Calculated properties

Compound & Symmetry & Functional & Result \\
\hline
Ba3Si2P4 & C2/c & r²SCAN+rVV10 shifted to the HSE06 gap & refractive index in the long-wavelength limit 2.84; high-frequency dielectric constant ε$_{∞}$ 8.05; index of refraction n for 589 nm light 3.39; optical anisotropy Δn in the long-wavelength limit 0.139; double refraction for 589 nm light 0.091; absorption threshold for vertical transitions at α = 1 μm⁻¹ 1.64 eV \\
Na$_{3}$TaSe$_{2}$S$_{2}$ & Fmm2 & r²SCAN+rVV10 & mean atoms-in-molecules (AIM) basin volume for Na 10.1 Å^3; mean atoms-in-molecules (AIM) basin volume for Ta 14.6 Å^3; mean atoms-in-molecules (AIM) basin volume for Se 39.8 Å^3; mean atoms-in-molecules (AIM) basin volume for S 33.9 Å^3 \\
La$_{2}$AgAl$_{7}$ & P-4m2 & r2SCAN & compression modulus 76 GPa \\
Ga2TiF6 & C2/m & r²SCAN+U+rVV10 & electron occupation of the 2p subshell per fluorine atom 5.5; barycentre of the filled part of the F 2p band referenced to the valence band edge E$_{v}$ -4.38 eV \\
LaSc$_{5}$Al$_{4}$ & P4/mmm & r2SCAN & interband imaginary permittivity ε″ at 3 eV 12; interband imaginary permittivity ε″ at 5 eV 5.3 \\
Sr$_{3}$FeNb$_{2}$O$_{9}$ & P-1 & r²SCAN+U & energy above the hull (EAH) 6 meV atom⁻¹; D$_{calc}$ 5.50 g cm⁻³ \\
CsLiThO3 & Cmcm & HSE06 & calculated bandgap 5.31 eV \\
Pd$_{7}$GaAs$_{2}$ & I4/mmm & r2SCAN & elastic shear modulus 48.2 GPa; Young's modulus (Y) 131 GPa; Poisson coefficient 0.36; D$_{calc}$ 10.1 g cm⁻³; bulk modulus 160 GPa; universal anisotropy index A^U 0.55 \\